oxygen vacancy (V_O) close to the interface between amorphous SiO2 and amorphous InGaZnO4 (model 2), d_int = 1.2 Å (in a-InGaZnO4, from interface #1); TASK (remark: one site in one model; one charge is only metastable; the glass itself may hold the carrier; the defect moves or rebonds away from this site; a nearby site is lower; a lower structure may be missing; the same calculation in HSE06 missed its lab check); (+2/+1) charge transition level above the a-InGaZnO4 VBM: 3.09 eV
V_O–H complex near the a-Al2O3/a-InGaZnO4 interface, d_int = 1.2 Å (in a-Al2O3, from interface #1); TASK (remark: one site in one model; the glass itself may hold the carrier; the passivant doesn't stay bonded at the defect; includes a wider rearrangement of the stack; the same calculation in HSE06 missed its lab check); (+3/+1) charge transition level above the a-InGaZnO4 VBM: 2.15 eV